According to vdW-DF2, Tl2HfBr2I4 (C2/m) (remark: without LO-TO splitting) has a highest optical phonon frequency at Γ of 181 cm^-1. At the SevenNet-0 (machine-learned potential) level, Be1 Mg1 P4 Pb1 Sn1 (I-4) shows an E_form of -0.1 eV/atom. At the PBEsol+SOC level, the (11-20) surface of Nd2O2S (P-3m1) (3.9 Å film) shows an E_vac − E_CBM of 3.2 eV. At the TASK level, an indium-on-calcium substitution (In(Ca)) in CaO (quicklime) (1 in 27) shows a cell spin magnetic moment of 1 μ_B and a maximum local spin moment of 0.296 μ_B. According to PET-OMat-S (machine-learned potential), an aluminum-on-zinc substitution (Al(Zn)) in Co3 Sc4 Zn1 (P4/mmm) (1 in 4) has a substitutional energy of -0.1 eV. At the SevenNet-l3i5 (machine-learned potential) level, a bismuth-on-selenium substitution (Bi(Se)) in S1 Se1 Te2 W2 (P3m1) (1 in 4) (remark: doubtful: it includes the strain energy of another functional's geometry) shows a substitutional energy of 1.9 eV. According to DFT (r2SCAN), a (110)-oriented film of Al3 Nb1 Rh2 (about 8 Å thick (on the ordered crystal's own axes), with Cu for the outermost Al) has a work function of 4.5 eV. According to optB86b-vdW, Se substituting for Te in Al2GeTe (I-42d) (1 in 10) has a calculated widest band gap in the vicinity of the Fermi level of 1.063 eV and a calculated E_gap (HOMO-LUMO) of 1.063 eV. At the DFT (PBEsol) level, a phosphorus-on-sulfur substitution (P(S)) in Cs1 S2 Yb1 (P63/mmc) (1 in 16) shows a N(E) within ~0.4 eV of E_F of 3.012 states/eV per atom. According to hybrid DFT (HSE06), As2 Bi2 Hf3 Zr1(11-20) (P3m1) (5.9 Å film) has a work function of 4.0 eV. At the DFT (PBEsol) level, a zinc-on-iron substitution (Zn(Fe)) (next to 2 Fe and 10 Mn) in Fe3 Mn13 (Amm2) (1 in 6) (remark: doubtful: two programs disagree under PBEsol) shows a N(E) within ~0.4 eV of E_F of 1.175 states/eV per atom, a DOS spin polarization near E_F of -3.59 %, a cell spin magnetic moment of 2.861 μ_B and a maximum local spin moment of 1.593 μ_B. At the DFT (r2SCAN) level, a neutral aluminum monovacancy (V(Al)) (site 2 of 4) in Al4 Ga1 In1 P6 (P3m1) (36-atom cell, from the pure elements) shows an E_form of 5.4 eV. At the HISS level, a neutral hafnium-on-rhodium antisite defect (Hf(Rh)) in Hf3 In3 Rh2 (P31m) (48-atom cell) shows a N(E) within ~0.4 eV of E_F of 0.374 states/eV per atom. At the DFT (PBEsol) level, a neutral palladium monovacancy (V(Pd)) (site 3 of 5) in Au1 Pd12 Sn3 (P4/mmm) (32-atom cell, from the pure elements) shows an E_form of 1.1 eV. According to r²SCAN+D3(BJ)-ATM, a neutral oxygen interstitial defect (O(i)) in C1 N5 Nb4 V2 (P3m1) (48-atom cell, from the pure elements) has an E_form of 3.7 eV. According to hybrid DFT (HSE06), Co7 Ge3 Si3 Ti4 (R3m) has a N(E) within ~0.4 eV of E_F of 0.617 states/eV per atom. At the DFT (r2SCAN) level, a titanium-on-yttrium substitution (Ti(Y)) (site 3 of 3) in Mg1 Y2 Zn3 (P-3m1) (1 in 12) shows a N(E) within ~0.4 eV of E_F of 0.486 states/eV per atom. According to PET-MAD-S 1.6 (machine-learned potential), a tin-on-indium substitution (Sn(In)) in In1 Nb1 Ta1 (I4mm) (1 in 9) has a substitutional energy of -0.2 eV. According to r²SCAN+rVV10, a lead-on-silver substitution (Pb(Ag)) in Ag1 Ba2 O3 (Immm) (11.1% Pb) has a N(E) within ~0.4 eV of E_F of 0.099 states/eV per atom. According to DFT (r2SCAN), a sulfur-on-tellurium substitution (S(Te)) in Sn3 Te1 (P4/mmm) (1 in 8) has a unit-cell parameter a of 4.379 Å, a unit cell dimension c of 6.216 Å, an average bond length at the dopant site (6 nearest neighbors) of 3.006 Å and a lattice volume change on a per-atom basis of -0.681 %. According to AK13, a neutral germanium monovacancy (V(Ge)) (next to 4 Ge) in Ge2 Si1 (P31m) (36-atom cell) (remark: doubtful: the moment doesn't fit the electron count, so bands are partly filled on this k-mesh) has a cell spin magnetic moment of 0.501 μ_B and a maximum local spin moment of 0.163 μ_B. At the DFT (PBEsol) level, Ag4 Al3 (Cm) shows a N(E) within ~0.4 eV of E_F of 0.290 states/eV per atom. According to DFT (r2SCAN), Sc substituting for La in SrLaY2Co (P2/m) (1 in 6) has a N(E) within ~0.4 eV of E_F of 1.084 states/eV per atom. According to DFT (LDA), a cadmium-on-silicon substitution (Cd(Si)) (12-fold site) in C49 titanium disilicide (Cmcm) (1 in 20) (remark: doubtful: it includes the strain energy of another functional's geometry) has a substitutional energy of 1.5 eV. At the r²SCAN+D3(BJ) level, the (100) surface of Ga2Al3O8 (C2/m) (13.5 Å film) shows a work function of 7.1 eV. According to hybrid DFT (HSE06), a neutral antimony monovacancy (V(Sb)) in Hf1 Ni6 Sb1 (P4/mmm) (32-atom cell) has a N(E) within ~0.4 eV of E_F of 0.359 states/eV per atom. At the GAM level, HfGe2 (hafnium digermanide) (C2/c) shows a N(E) within ~0.4 eV of E_F of 0.313 states/eV per atom. According to hybrid DFT (HSE06), Mo2 Ta5 (R-3m) has an E_form of -0.1 eV/atom. At the DFT (r2SCAN) level, Nb substituting for Fe in FePt3 (P4/mmm) (1 in 8) shows a N(E) within ~0.4 eV of E_F of 0.690 states/eV per atom, a DOS spin polarization near E_F of -3.24 %, a cell spin magnetic moment of 5.273 μ_B and a maximum local spin moment of 3.638 μ_B. At the DFT (r2SCAN) level, Al1 In2 N4 Sc1(100) (I-4) (4.8 Å film) shows an E_vac − E_CBM of 3.6 eV. According to DFT (PBEsol), Sb substituting for Si in Cu2ZnSiSe2Te2 (C2) (1 in 4) has a substitutional energy of 1.0 eV. At the DFT (r2SCAN) level, Al10 As5 P3 Sb2 (Pm) (remark: doubtful: it includes the strain energy of another functional's geometry) shows an E_form of -0.2 eV/atom.